Simulation summary

We ran r²SCAN on an O atom (bonded to 2 In, 1 Ga and 1 Zn; 3.19 Å from the defect) at an O vacancy holding one H (charge +1; as H on metal; the missing O was bonded to 3 In and 1 Ga; nearest metals In at 2.1 Å, In at 2.2 Å, Ga at 2.3 Å, In at 2.3 Å and Ga at 3.3 Å) in amorphous-phase InGaZnO₄ (remark: such values missed their lab check; a learned potential made the glass) and found that its oxygen-17 quadrupolar coupling C_Q is -1.61 MHz and its electric field gradient asymmetry parameter is 0.66.